Simulation summary

Crystal, Symmetry, System, Method, Remark, Surface formation energy [J m⁻²]
trigonal As1 Au1 Te2(11-20) surface, P3m1, 4.7 Å thick layer, PET-OMAD-S (machine-learned potential), doubtful, 0.1
orthorhombic Mo1 W2(110) surface, Cmme, 5.1 Å thick layer, EAM (force field), -, 2.8
trigonal Cd2 Hg1 S2 Se1(11-20) surface, P3m1, 8.5 Å thick layer, PET-MAD-S 1.6 (machine-learned potential), -, 0.3
marcasite FeTe2(010) surface, Pnnm, 18.5 Å thick layer, PET-MAD-S 1.6 (machine-learned potential), -, 0.8
trigonal Pb3 S1 Se1 Te1(11-20) surface, P3m1, 8.7 Å thick layer, DFT (PBEsol), -, 0.3
monoclinic In1 N2 Sc1(010) surface, C2/m, 4.9 Å thick layer, DFT (PBEsol), -, 2.4
AlB2-type VB2, P6/mmm, "(11-20) surface, 6.0 Å film", MS2, doubtful: it includes the strain energy of another functional's geometry, 3.4
SrCl2, Pnnm, "(100) surface, 13.2 Å film", DFT (PBEsol), -, 0.3
hexagonal In2 Mg1 N4 Ti1(11-20) surface, P-6m2, 5.3 Å thick layer, DFT (PBEsol), -, 1.5
orthorhombic N2 V1 W1(100) surface, Imm2, 5.6 Å thick layer, PET-OMat-S (machine-learned potential), -, 2.5
orthorhombic Au1 Cu1 Sn2(010) surface, Imm2, 10.5 Å thick layer, PBE+D3(BJ), doubtful: it includes the strain energy of another functional's geometry, 1.4
wurtzite BP(10-10) surface, P63mc, 13.8 Å thick layer, rSCAN, doubtful: it includes the strain energy of another functional's geometry, 1.6